amorphous InGaZnO4 of low density (5.53 g/cm³), Zn atom (neighbours O at 1.90, 1.99, 2.02, 2.21 and 2.36 Å; nearest metal Ga at 2.78 Å), defect-free, quenched sample 5 / HSE06 ΔSCF on r2SCAN geometries (remark: not checked against measurements; a learned potential made the glass) / Zn 2p XPS binding energy shift vs. the mean over Zn atoms in the defect-free film 0.10 eV